At the rev-vdW-DF2 level, MoO2(CH3)I on Mo(321) (remark: some starts fell apart, so it may be short-lived) shows a length of the longest C-H bond within the adsorbed species of 1.14 Å, a Mo–I bond length in the adsorbate of 3.11 Å and a length of the longest Mo-O bond within the adsorbed species of 2.12 Å.
According to rev-vdW-DF2, C2H6 adsorbed on the Co/Si-terminated CoSi2(110) surface has a length of the longest C-H bond within the adsorbed species of 1.12 Å and a C–C bond length in the adsorbate of 1.52 Å.
According to rev-vdW-DF2, the Al(CH3CH(CH2)CH3)2Cl surface species on the (Al,Ir)-terminated IrAl(110) facet (remark: an adsorbate has partly split) has a length of the longest C-H bond within the adsorbed species of 1.18 Å and an Al–Cl bond length in the adsorbate of 2.68 Å.
At the rev-vdW-DF2 level, C2H6 on Ru(10-11) shows a length of the longest C-H bond within the adsorbed species of 1.12 Å and a C–C bond length in the adsorbate of 1.52 Å.
At the rev-vdW-DF2 level, CH3Cl adsorbed on the Ni/Si-terminated NiSi(111) surface shows a length of the longest C-H bond within the adsorbed species of 1.10 Å and a C–Cl bond length in the adsorbate of 1.81 Å.
According to rev-vdW-DF2, C2H6 on W(110) has a length of the longest C-H bond within the adsorbed species of 1.11 Å and a C–C bond length in the adsorbate of 1.52 Å.
According to rev-vdW-DF2, CH3Cl on Si-terminated NiSi2(111) has a length of the longest C-H bond within the adsorbed species of 1.10 Å and a C–Cl bond length in the adsorbate of 1.80 Å.
At the rev-vdW-DF2 level, Co(CH2CHCH2)(CO)3 adsorbed on the Al/Co-terminated CoAl(110) surface shows a length of the longest C-H bond within the adsorbed species of 1.17 Å and a length of the longest C-O bond within the adsorbed species of 1.16 Å.
According to rev-vdW-DF2, C2H6 adsorbed on the Si/Ti-terminated Ti5Si3(0001) surface (remark: the program warned about an electronic state) has a length of the longest C-H bond within the adsorbed species of 1.12 Å and a C–C bond length in the adsorbate of 1.52 Å.